Calculated properties

(101)-oriented ordered CuIn<sub>0.5</sub>Al<sub>0.5</sub>S<sub>2</sub> surface [I-4], outermost layer S, subsurface Al, from the bulk band edges / r2SCAN meta-GGA / VBM depth below vacuum 5.54 eV
(100)-oriented CaCoN surface [P4<sub>2</sub>/mmc], outermost layer Co<sub>2</sub>N, subsurface Ca<sub>2</sub>N, from the bulk band edges / r2SCAN meta-GGA / VBM depth below vacuum 4.50 eV
(100)-oriented rock salt strontium sulphide surface, outermost layer SrS, subsurface SrS, from the bulk band edges / HSE06 hybrid DFT / VBM depth below vacuum 5.17 eV
(100)-oriented RbGaCr<sub>2</sub>O<sub>8</sub> surface [C2/m], outermost layer O, subsurface O, from the bulk band edges / r2SCAN meta-GGA / VBM depth below vacuum 8.64 eV
(010)-oriented thenardite-type cadmium orthosilicate surface, outermost layer 2 O, subsurface Cd, from the bulk band edges / HSE06 hybrid DFT / VBM depth below vacuum 8.37 eV
(010)-oriented DyMn<sub>2</sub>O<sub>5</sub> surface [Pbam], outermost layer Mn, subsurface O, from the bulk band edges / r²SCAN+U (remark: 4f levels left out) / VBM depth below vacuum 5.74 eV
Rb2B12H12 [Fm-3], (111) surface, ending in 3 H over Rb, from the bulk band edges / r2SCAN meta-GGA / VBM depth below vacuum 6.98 eV
(0001)-oriented triniobium octachloride surface [P-3m1], outermost layer 3 Cl, subsurface Cl, from the bulk band edges / r²SCAN+rVV10 / VBM depth below vacuum 4.91 eV
(010)-oriented monopotassium phosphoramidate surface [P2<sub>1</sub>/c], outermost layer 3 O, subsurface PH<sub>3</sub>, from the bulk band edges / HSE06 hybrid DFT / VBM depth below vacuum 7.70 eV
WOF3 [P212121], (001) surface, ending in half a plane of F over W, from the bulk band edges / r²SCAN+U / VBM depth below vacuum 7.39 eV
Tl5Se2I [I4/mcm], (101) surface, ending in half a plane of Tl over Se, from the bulk band edges / HSE06 hybrid DFT / VBM depth below vacuum 4.14 eV
(100)-oriented Ga<sub>2</sub>GeO<sub>4</sub> surface [Ama2], outermost layer half a layer of GeO, subsurface O, from the bulk band edges / HSE06 hybrid DFT / VBM depth below vacuum 7.52 eV
(20-1)-oriented Bi<sub>2</sub>AsS<sub>2</sub> surface [C2/m], outermost layer Bi, subsurface S, from the bulk band edges / r²SCAN+rVV10 / VBM depth below vacuum 4.15 eV
Ca2CoSi2O7 [P-421m], (100) surface, ending in O over Ca, from the bulk band edges / r²SCAN+U / VBM depth below vacuum 6.19 eV
(10-11)-oriented HfNb<sub>3</sub>O<sub>6</sub> surface [R-3], outermost layer O, subsurface O and HfNb, from the bulk band edges / r2SCAN meta-GGA / VBM depth below vacuum 4.34 eV
(021)-oriented titanium oxysulfate surface [C2/c], outermost layer O (out of TiO), subsurface half a layer of O, S (out of O<sub>2</sub>S), 2 O, O, Ti, O, half a layer of O and S, from the bulk band edges / HSE06 hybrid DFT / VBM depth below vacuum 11.15 eV
Cu<sub>3</sub>V<sub>2</sub>O<sub>9</sub>(O<sub>2</sub>) [C2/m], (001) surface plane, outermost layer half a layer of O, subsurface O, 3 Cu, O, O, 2 O, V and O, from the bulk band edges / HSE06 hybrid DFT / VBM depth below vacuum 7.46 eV
(001)-oriented C<sub>10</sub>H<sub>12</sub>Br<sub>10</sub>S<sub>8</sub> surface [P-1], outermost layer H, subsurface H and C, from the bulk band edges / HSE06 hybrid DFT / VBM depth below vacuum 5.51 eV
(11-1)-oriented ordered Sc<sub>0.25</sub>Al<sub>0.75</sub>N surface [Cm], outermost layer Al<sub>2</sub>N<sub>2</sub>, subsurface ScAlN<sub>2</sub>, from the bulk band edges / r2SCAN meta-GGA / VBM depth below vacuum 6.46 eV
(100)-oriented In<sub>4</sub>GeS<sub>4</sub> surface [Pa-3], outermost layer In, subsurface In and 2 S, from the bulk band edges / r2SCAN meta-GGA / VBM depth below vacuum 5.86 eV
(010)-oriented Cu<sub>2</sub>CdGeSe<sub>3</sub>S surface [Cm], outermost layer half a layer of CuSe, subsurface CuSe, from the bulk band edges / r2SCAN meta-GGA / VBM depth below vacuum 5.49 eV
(100)-oriented ZnBeSe<sub>2</sub> surface [Pmc2<sub>1</sub>], outermost layer ZnSe, subsurface BeSe, from the bulk band edges / r2SCAN meta-GGA / VBM depth below vacuum 5.74 eV
(110)-oriented CaMgSnO<sub>4</sub> surface [Imma], outermost layer half a layer of Ca, subsurface 2 O, from the bulk band edges / HSE06 hybrid DFT / VBM depth below vacuum 6.46 eV
GaGeAsS [P3m1], (0001) surface, ending in As over Ge, from the bulk band edges / r²SCAN+rVV10 / VBM depth below vacuum 5.31 eV